Calculated properties

| Formula | Symmetry | Functional | Volume at 300 K with vibrations by r2SCAN [Å³ per atom] |
|---|---|---|---|
| zirconium niobium nitride ZrNbN | P4/nmm | r2SCAN, at 300 K with vibrations | 14.56 |
| scandium selenide Sc3Se4 | C2/m | r2SCAN, at 300 K with vibrations | 23.24 |